First-principles data

Within r2SCAN on HSE06 geometries, Si-site vanadium next to interstitial H in 4H-silicon carbide (P6₃mc) (4H polytype, charge +1, spin 1/2, on the quasi-cubic site of Si, about C1 symmetry, nucleus: V with 1 H at 1.85 Å, 4 C at 1.89 to 2.19 Å and 3 Si at 2.55 to 2.62 Å, part of the defect and with the most spin) (remark: transition-metal guests' couplings missed their lab check; the orbital term is left out, and may be large) is found to have an isotropic ⁵¹V hyperfine coupling a of -50.6 MHz and an axial ⁵¹V hyperfine coupling b (A∥ = a + 2b) of -77.5 MHz.

monoclinic (P21/c) ZrO2 with Ce on 12.5% of the cation sites (clamped to the polar phase's (111) plane at +2% biaxial strain, in its own lowest orientation, one quasi-random Zr28Ce4O64 cell) was studied in r2SCAN+rVV10 (remark: not checked against measurements), where its energy relative to the polar Pca21 film equals 5.0 meV per formula unit.